Computed values

the reactant complex (RC) for the ligand-exchange reaction WHBr₄ + AlH₃ → WH₂Br₃ + AlH₂Br in the gas phase (multiplicity = 2) was studied in PW6B95-D3(BJ)//ωB97X-D3(BJ) (remark: not checked against measurements; strong spin-orbit coupling is left out), where its enthalpy change from the free reactants at 298 K equals -118.2 kJ mol⁻¹.
Mn on Ga's site next to Sn on Ga's site in wurtzite GaN [P63mc] (charge +1, spin 2, about C1 symmetry, nucleus: Ga with 4 N at 1.94 to 1.96 Å, 3.16 Å from the atom with the most spin) was studied in r2SCAN on HSE06 geometries, where its nuclear quadrupole coupling constant (NQCC) of gallium-69 equals 5.87 MHz and its N↑ − N↓ in the atom's Voronoi cell equals 0.011 electrons.
The reaction Hf-O + H2S → Hf-SH + H-O of one molecule with one Hf-O bond in amorphous HfSiO₄ network (scission of a representative 2.02 Å bond, with 6 O around the attacked hafnium and 3 Hf around the leaving oxygen, whose other bonds lie 113° and 147° from it) was studied in rev-vdW-DF2 on r2SCAN+rVV10 geometries (remark: the same calculation in r2SCAN+rVV10 missed its lab check on reaction energies; a learned potential made the glass; other bonds change too; the search is unsure in glasses with a metal; the attacked bond doesn't fully break; includes a lasting rearrangement of the glass), where its net reaction energy E_rxn (reference: molecule in vacuum and empty glass matrix, negative values favorable) equals 0.82 eV.
Within DFT-PBEsol, monoclinic (P21/c) HfO2 with Ca on 6.25% of the cation sites and compensating vacancies on 3.12% of the O sites (clamped to the polar phase's (001) plane at 0% biaxial strain, in its own lowest orientation, one quasi-random Hf30Ca2O62 cell) (remark: not checked against measurements) is found to have a relative energy with respect to the ferroelectric Pca2_1 film of -32.9 meV per formula unit.
Within rev-vdW-DF2//r2SCAN+rVV10, S-covered Rh(100) at a coverage of 10.5 S atoms/nm², starting from the clean surface (1.15 nm² surface cell) (remark: a rebuilt layer, which a real surface needn't reach; r2SCAN+rVV10 missed its lab check on level shifts; r2SCAN+rVV10's magnetism here may be an artefact) is found to have a WF of 5.42 eV and a change in work function from the unmodified surface of 0.05 eV.
an extra Ir atom in amorphous La2Si2O7 (charge -1, Fermi level at mid-gap, mean over cells' lowest sites) was studied in PBEsol on r2SCAN geometries (remark: not checked against measurements; a learned potential made the glass), where its solution energy with respect to elemental bulk Ir equals 3.87 eV and its solution energy referenced to the isolated Ir atom equals -4.51 eV.
Sc on Si's site next to interstitial F in 4H-SiC [P63mc] (4H polytype, charge -1, spin 1/2, on the quasi-cubic site of Si, about C1 symmetry, nucleus: Si with 4 C at 1.87 to 1.91 Å, 1.89 Å from the atom with the most spin) was studied in DFT-HSE06 (remark: this charge is never the stable one; the isotropic part lacks core polarization), where its isotropic HFCC of ²⁹Si equals 27.2 MHz and its b(²⁹Si) (A∥ = a + 2b) equals 0.72 MHz.
Within r2SCAN+rVV10 on rev-vdW-DF2 geometries, an ordered monolayer of the sulfonic acid C18H38O3S (R-SO3H → RSO3* + H*, R = octadecyl, H* on a surface anion) on bare tetragonal SrTiO3(001), SrO-ended (coverage 2.2 molecules nm⁻², 2 per surface cell) (remark: this kind of calculation missed its lab check; such changes were mostly too negative) is found to have a work function shift ΔΦ on coating (vacuum-level step, excluding band bending) of 1.76 eV.